According to MACE-MPA-0+D3(BJ) (machine-learned potential), NaAgGa<sub>2</sub>Br<sub>8</sub> (sodium silver gallium bromide) [#38] (remark: doubtful: the cell and its end members may not have kept one structure) has an E<sub>mix</sub> (ref. NaGaBr<sub>4</sub> and AgGaBr<sub>4</sub>, both Cmcm) of 2.292 meV atom⁻¹.